First-principles data

Compound, Symmetry, Functional, Result
GaInS2, P-1, r2SCAN, formation energy -0.69 eV per atom
Bi2InS4Cl, C2/m, "r²SCAN+rVV10, averaged at 300 K", mean hole mass 2.00 mₑ
YCsBr3, P63/mmc, r²SCAN+rVV10, density 4.43 g/cm³; energy above competing phases 60 meV/atom; cohesive energy 3.88 eV/atom; states at Fermi level 0.32 per eV per atom
Y3AlC3, Pmma, r²SCAN+rVV10, net magnetic moment 0.00 μB per atom
Nb2CP, P63/mmc, r2SCAN, net magnetic moment 0.00 μB per atom
Ga2CaAs2, R-3m, HSE06, volume 23.1 Å³ per atom
Rb2PdH6, Fm-3m, r2SCAN, "strongest Raman line between 1500 and 3000 cm⁻¹ 1966 cm⁻¹; scattering efficiency of the strongest Raman line between 1500 and 3000 cm⁻¹ 290.8 10⁻⁹ per cm and steradian; scattering efficiency of all the Raman lines between 1500 and 3000 cm⁻¹, longitudinal ones aside 389.2 10⁻⁹ per cm and steradian; share of the strongest Raman line between 1500 and 3000 cm⁻¹ in the spectrum's area 26 %"
Cu2Ti, Cmcm, r2SCAN, formation energy -0.13 eV per atom